{"compound": "dissociation of adsorbed CH3CH2CH3 into adsorbed CH3CHCH3 and H on Ni/Si-terminated NiSi(010) (b < a < c setting)", "method": "optB88-vdW//rev-vdW-DF2", "remark": "the same calculation in rev-vdW-DF2 missed its lab check", "activation barrier from the adsorbed reactant [eV]": 1.30, "energy of the transition state relative to the gas-phase reactant [eV]": 0.91}
{"compound": "bond-breaking step CFO* → CF* + O* on oxygen-precovered ruthenium (0001), 9.8 O nm⁻²", "system": "1.02 nm² cell", "method": "r²SCAN+rVV10//rev-vdW-DF2", "remark": "the same calculation in rev-vdW-DF2 missed its lab check on clean surfaces' barriers; the barrier may be too high, as the path starts above the reactants' lowest state; the layer rearranges into a higher form than its reference, and a lower one may exist", "activation barrier from the adsorbed reactant [eV]": 1.73, "reverse activation barrier from the separately adsorbed products [eV]": 1.64, "energy of the transition state less that on the clean surface, both relative to the gas [eV]": 1.05}
{"compound": "elementary step O2* → 2O* on Rh(111) in the presence of 3.0 PF3* per nm²", "system": "1.01 nm² cell", "method": "RPBE//rev-vdW-DF2", "activation barrier from the adsorbed reactant [eV]": 0.09, "reverse activation barrier from the separately adsorbed products [eV]": 2.60, "energy of the transition state less that on the clean surface, both relative to the gas [eV]": 0.08}
{"compound": "reaction Cu(Cp)* → Cu* + (Cp)* on Al/Cu-terminated θ-CuAl2(101)", "method": "r²SCAN+rVV10//rev-vdW-DF2", "remark": "the same calculation in rev-vdW-DF2 missed its lab check; the saddle has no imaginary mode on a rigid slab; the surface itself rearranges", "activation barrier from the adsorbed reactant [eV]": 0.43}
{"compound": "reaction ScCp2Cl* → ScCpCl* + (Cp)* on Al/Sc-terminated Al3Sc(111) precovered with 2.5 (Cp) per nm²", "system": "2.03 nm² cell", "method": "RPBE//rev-vdW-DF2", "remark": "an adsorbed state may be short-lived; the path may rise further; a lower path may have been missed; only an estimate, as no saddle converged; DFT didn't follow the whole path", "activation barrier from the adsorbed reactant [eV]": 1.92}
{"compound": "conversion of adsorbed Ir(acac)3 into adsorbed Ir(acac)2 plus adsorbed acac on Ir(211) covered beforehand with 5.5 CH3 per nm²", "system": "1.82 nm² cell, acac: acetylacetonate", "method": "RPBE//rev-vdW-DF2", "remark": "the reactant is unbound in this method, so this means little", "activation barrier from the adsorbed reactant [eV]": 2.95}
{"compound": "Si3H8(ads) → SiH3SiHSiH3(ads) + H(ads) on Mo3Si(110) (Si termination, Br precoverage 7.4 nm⁻²)", "system": "1.35 nm² cell", "method": "r²SCAN+rVV10//rev-vdW-DF2", "remark": "the same calculation in rev-vdW-DF2 missed its lab check on clean surfaces' barriers; it may split as it lands; the saddle has no imaginary mode on a rigid slab", "activation barrier from the adsorbed reactant [eV]": 1.06}
{"compound": "the reaction AlH3(N(CH3)3)* → AlH3* + N(CH3)3* on Al-terminated RuAl(100) precovered with 2.5 (EtCp) per nm²", "system": "1.61 nm² cell", "method": "rev-vdW-DF2", "remark": "this method missed its lab check on clean surfaces' barriers; the layer rearranges into a higher form than its reference, and a lower one may exist; the barrier may be too high, as the path starts above the reactants' lowest state; the search may have missed a lower arrangement of the layer; only an estimate, as no saddle converged", "activation barrier from the adsorbed reactant [eV]": 0.59}
{"compound": "reaction HfCpCl2* → HfCl2* + (Cp)* on Si-terminated HfSi(210) (axes b < c < a)", "method": "optB88-vdW//rev-vdW-DF2", "remark": "the same calculation in rev-vdW-DF2 missed its lab check; DFT didn't follow the whole path", "activation barrier from the adsorbed reactant [eV]": 1.39}
{"compound": "elementary step HCHO(ad) → CH2(ad) + O(ad) on acac-modified Mo(110) (ligand density 2.3 nm⁻²)", "system": "1.75 nm² cell, acac: acetylacetonate", "method": "rev-vdW-DF2", "remark": "this method missed its lab check on clean surfaces' barriers; the layer has a lower arrangement that the search missed", "activation barrier from the adsorbed reactant [eV]": 0.52}
{"compound": "reaction Hf(HCl)(NH2)CpCl* → Hf(NH2)CpCl* + HCl* on Hf/N-terminated HfN(100)", "method": "rev-vdW-DF2", "remark": "this method missed its lab check; a reactant or product has no intact minimum", "activation barrier from the adsorbed reactant [eV]": 0.09}
{"compound": "the reaction CH3CH(CH3)N* → CH3C(CH3)N* + H* on Al-terminated Ni2Al3(10-11)", "method": "RPBE//rev-vdW-DF2", "activation barrier from the adsorbed reactant [eV]": 0.56}
{"compound": "the reaction Ni(iPr-dad)2* → Ni(iPr-dad)* + iPr-dad* on Ni(111)", "system": "iPr-dad: 1,4-diisopropyl-1,4-diazabutadiene", "method": "optB88-vdW//rev-vdW-DF2", "remark": "the same calculation in rev-vdW-DF2 missed its lab check; the barrier may be far too high, as the path may not begin at the reactant's lowest pose; DFT didn't follow the whole path", "activation barrier from the adsorbed reactant [eV]": 1.66, "energy of the transition state relative to the gas-phase reactant [eV]": -1.37}
{"compound": "reaction Ti(N(CH3)2)2Cl2* → Ti(CH3NCH2)(N(CH3)2)Cl2* + H* on Al-terminated Al3Ti(110) precovered with 17.1 H per nm²", "system": "1.4 nm² cell", "method": "r²SCAN+rVV10//rev-vdW-DF2", "remark": "the same calculation in rev-vdW-DF2 missed its lab check on clean surfaces' barriers; the layer rearranges into a higher form than its reference, and a lower one may exist; the barrier may be far too high, as the path may not begin at the reactant's lowest pose; the search may have missed a lower arrangement of the layer; the barrier may be too low, as DFT didn't follow the whole path", "activation barrier from the adsorbed reactant [eV]": 1.37}
{"compound": "reaction CH2CHCH2* → CH2CCH2* + H* on Ni-terminated δ-Ni2Si(100) (axes b < a < c) precovered with 1.9 Cl per nm²", "system": "1.05 nm² cell", "method": "rev-vdW-DF2", "remark": "this method missed its lab check on clean surfaces' barriers", "activation barrier from the adsorbed reactant [eV]": 1.25, "energy of the transition state less that on the clean surface, both relative to the gas [eV]": 0.13}
{"compound": "CHN(CH)CH2CH2N* → CHN(CH)CH2CHN* + H* on Co/Si-terminated CoSi2(110)", "method": "r²SCAN+rVV10//rev-vdW-DF2", "remark": "the same calculation in rev-vdW-DF2 missed its lab check", "activation barrier from the adsorbed reactant [eV]": 1.42}
{"compound": "the reaction Si2H6* → 2 SiH3* on Si-terminated tetragonal MoSi2(112) precovered with 5.6 I per nm²", "system": "1.24 nm² cell", "method": "r²SCAN+rVV10//rev-vdW-DF2", "remark": "the same calculation in rev-vdW-DF2 missed its lab check on clean surfaces' barriers; the surface itself rearranges; the barrier may be far too high, as the path may not begin at the reactant's lowest pose; the layer rearranges into a higher form than its reference, and a lower one may exist; the search may have missed a lower arrangement of the layer", "activation barrier from the adsorbed reactant [eV]": 1.82, "reverse activation barrier from the separately adsorbed products [eV]": 1.85}
{"compound": "dissociation of adsorbed H2 into 2 adsorbed H on Al/Rh-terminated RhAl(110) precovered with CH3 at 8.9 per nm²", "system": "1.01 nm² cell", "method": "r²SCAN+rVV10//rev-vdW-DF2", "remark": "the same calculation in rev-vdW-DF2 missed its lab check on clean surfaces' barriers; getting through the layer probably has a higher barrier", "activation barrier from the adsorbed reactant [eV]": 0.21, "reverse activation barrier from the separately adsorbed products [eV]": 0.68, "energy of the transition state relative to the gas-phase reactant [eV]": 0.16}
{"compound": "surface reaction Al(CH3CH(CH2)CH3)Cl(ads) → AlCl(ads) + CH3CH(CH2)CH3(ads) on aluminum-terminated NiAl(100)", "method": "r²SCAN+rVV10//rev-vdW-DF2", "remark": "the same calculation in rev-vdW-DF2 missed its lab check; the saddle has no imaginary mode on a rigid slab; the barrier may be too low, as DFT didn't follow the whole path", "activation barrier from the adsorbed reactant [eV]": 0.28}
{"compound": "the reaction SiH3CH3* → CH3* + SiH3* on Si-terminated MnP-type RhSi(011) (axes b < a < c) precovered with 10.1 F per nm²", "system": "1.58 nm² cell", "method": "optB88-vdW//rev-vdW-DF2", "remark": "the same calculation in rev-vdW-DF2 missed its lab check on clean surfaces' barriers; the surface itself rearranges; the layer rearranges into a lower form than its reference; the layer has a lower arrangement that the search missed; the saddle has no imaginary mode on a rigid slab; counts from the reactant's rearranged layer; the top may be too high, as its layer is in a higher form than the reactant's; may include a further rebuilding of the surface", "activation barrier from the adsorbed reactant [eV]": 1.79}
{"compound": "elementary step SiH3CH3* → CH3* + SiH3* on the Si-terminated C54-TiSi2(111) slab bearing 8.8 Br per nm²", "system": "1.36 nm² cell", "method": "rev-vdW-DF2", "remark": "this method missed its lab check on clean surfaces' barriers; the surface itself rearranges; an adsorbed state may be short-lived; the layer has a lower arrangement that the search missed; the search may have missed a lower arrangement of the layer; may include a further rebuilding of the surface; the layer is metastable; only an estimate, as no saddle converged", "activation barrier from the adsorbed reactant [eV]": 2.13}
{"compound": "bond cleavage in Ta(CH3O)2(NH3)* yielding Ta(CH3O)2(NH2)* + H* on ε-TaN(10-11) terminated by N atoms", "method": "RPBE//rev-vdW-DF2", "activation barrier from the adsorbed reactant [eV]": 0.73}
{"compound": "CoH(PF3)4* → Co(PF3)4* + H* on Co-precovered Co/Si-terminated CoSi(100) (20.5 Co/nm²)", "system": "1.56 nm² cell", "method": "r²SCAN+rVV10//rev-vdW-DF2", "remark": "the same calculation in rev-vdW-DF2 missed its lab check on clean surfaces' barriers; the energy of spin polarization is rev-vdW-DF2's; it may split as it lands; the slab's lower magnetic state isn't used", "activation barrier from the adsorbed reactant [eV]": 0.28}
{"compound": "(CH3)3CNH2* → (CH3)3CNH* + H* on Al-terminated Al3Ta(110) with 17.2 Al/nm² preadsorbed", "system": "1.4 nm² cell", "method": "r²SCAN+rVV10//rev-vdW-DF2", "remark": "the same calculation in rev-vdW-DF2 missed its lab check on clean surfaces' barriers", "activation barrier from the adsorbed reactant [eV]": 1.18, "reverse activation barrier from the separately adsorbed products [eV]": 1.79, "energy of the transition state relative to the gas-phase reactant [eV]": 0.16, "energy of the transition state less that on the clean surface, both relative to the gas [eV]": 0.13}
{"compound": "CH3CH(CH3)O* → CH3CHCH3* + O* on Si/Ti-terminated Ti5Si3(0001)", "method": "optB88-vdW//rev-vdW-DF2", "remark": "the same calculation in rev-vdW-DF2 missed its lab check; the program warned about an electronic state", "activation barrier from the adsorbed reactant [eV]": 0.67}
{"compound": "reaction Si2Cl6* → 2 SiCl3* on Si-terminated IrSi(011) (axes b < a < c) precovered with 19.1 Ir per nm²", "system": "1.57 nm² cell", "method": "rev-vdW-DF2", "remark": "this method missed its lab check on clean surfaces' barriers; the surface itself rearranges; DFT didn't follow the whole path; the saddle is mainly another motion than the bond's breaking", "activation barrier from the adsorbed reactant [eV]": 0.66}
{"compound": "SiBrN(CH3)2* → N(CH3)2* + SiBr* on Si-terminated Mo5Si3(110)", "method": "rev-vdW-DF2", "remark": "this method missed its lab check", "activation barrier from the adsorbed reactant [eV]": 0.89}
{"compound": "the reaction SiBr* → Br* + Si* on Si-terminated ZrSi2(021) (axes c < a < b)", "method": "RPBE//rev-vdW-DF2", "activation barrier from the adsorbed reactant [eV]": 0.77}
{"compound": "AlClI* → AlI* + Cl* step on the (001) face of Al/Cu-terminated η2-CuAl, indexed with b < c < a", "method": "optB88-vdW//rev-vdW-DF2", "remark": "the same calculation in rev-vdW-DF2 missed its lab check", "activation barrier from the adsorbed reactant [eV]": 0.36}
{"compound": "the reaction Al(C2H5)3* → Al(C2H5)2* + C2H5* on Al-terminated γ-TiAl(110) precovered with 6.6 C2H5 per nm²", "system": "1.37 nm² cell", "method": "rev-vdW-DF2", "remark": "this method missed its lab check on clean surfaces' barriers; the surface itself rearranges; an adsorbed state may be short-lived; the barrier may be too high, as the path starts above the reactants' lowest state; the saddle has no imaginary mode on a rigid slab; the layer rearranges into a higher form than its reference, and a lower one may exist; may include a further rebuilding of the surface", "activation barrier from the adsorbed reactant [eV]": 3.08}